First-principles data

According to PBEsol+D3(BJ), NaKGe2H6 (Pm, monoclinic) (remark: doubtful: it includes the strain energy of another functional's geometry) has an excess enthalpy over a mechanical mixture of P21/m KGeH3 and P21/m NaGeH3 of 13.56 meV atom⁻¹.